Q: What does r²SCAN+rVV10 give for KMgAsSe3 [P21/m]?
A: The hole mass (along b) is 0.32 m_e, the hole mass (at 3° from a) is 1.8 m_e and the hole mass (at 3° from the normal to the ab plane) is 24 m_e.

Q: What does r²SCAN+U give for NaTl$_2$WF$_6$ [C2/m]?
A: The hole mass (at 12° from a) is 12 m_e, the hole mass (along b) is 12 m_e and the hole mass (at 12° from the normal to the ab plane) is 12 m_e.

Q: What does r2SCAN give for LaCrS$_3$ [Pnma]?
A: The hole mass (along b) is 0.36 m_e, the hole mass (along a) is 0.44 m_e and the hole mass (along c) is 1.7 m_e.

Q: What does r²SCAN+rVV10 give for PtS$_4$F [P-1]?
A: The hole mass (at 16° from [110]) is 0.68 m_e, the hole mass (at 12° from [1−1−1]) is 1.5 m_e and the hole mass (at 13° from [101]) is 2.6 m_e.

Q: What does r²SCAN+U give for CrSbO$_4$ [I4$_1$md]?
A: The hole mass (in the ab plane) is 2.7 m_e and the hole mass (along c) is 4.2 m_e.

Q: What does r2SCAN give for AgSbO$_3$ [C2/m]?
A: The hole mass (at 14° from [101]) is 0.59 m_e, the hole mass (at 4° from [10−1]) is 2.7 m_e and the hole mass (along b) is 22 m_e.

Task: estimate the r2SCAN result for BaTiTeO$_6$ [P312].
Answer: hole mass (in the ab plane) 5.0 m_e and hole mass (along c) 1.9 m_e

Q: What does r²SCAN+U give for W$_2$O$_2$(PO$_4$)(P$_2$O$_7$) [P2$_1$/c]?
A: The hole mass (along c) is 2.0 m_e.

Q: What does r²SCAN+rVV10 give for AmBr$_2$F [Cm]?
A: The hole mass (along a) is 6.9 m_e and the hole mass (along b) is 16 m_e.

Task: estimate the r2SCAN result for Na$_4$CuPoO$_6$ [C2/c].
Answer: hole mass (at 10° from [101]) 16 m_e

Q: What does r2SCAN give for 1:2 ordered perovskite Ba$_3$MgNb$_2$O$_9$?
A: The hole mass (in the ab plane) is 2.1 m_e and the hole mass (along c) is 2.1 m_e.

Q: What does r2SCAN give for SrCa$_5$S$_6$ [C2/m]?
A: The hole mass (along b) is 0.89 m_e and the hole mass (across that direction) is 0.90 m_e.